Simulation summary

DFT (PBE) gives Cs2PbSnBr6 in P4/mmm a volume of 42.3 Å^3/atom. DFT (PBEsol) gives diindium monoxide in Pn-3m, #224 a volume of 21.0 Å^3/atom.